Calculated properties

Compound	Space group	Functional	Magnetic moment [μB/atom]
monoclinic Na2Li2NpO5	Cm, No. 8	HISS	0.1